Q: What does PBEsol ΔSCF on r2SCAN geometries give for antisite Si on the Hf sublattice adjacent to an Y dopant on a Hf site in tetragonal HfO₄Si (I4₁/amd, No. 141) (charge -1, atom: Y with 8 O at 2.17 to 2.49 Å, part of the defect) (remark: such values missed their lab check, which had only other elements)?
A: The Y 3d core-level shift with respect to Y_Hf in the -1 charge state is 0.12 eV.

Q: What does HSE06 ΔSCF on r2SCAN geometries give for Y on Ge's site next to interstitial H in α-quartz GeO2 (P3121) (charge 0, atom: Y with 4 O at 2.07 to 2.30 Å, part of the defect) (remark: such values missed their lab check, which had only other elements)?
A: The Y 3d core-level shift with respect to Y_Ge in the -1 charge state is 1.27 eV.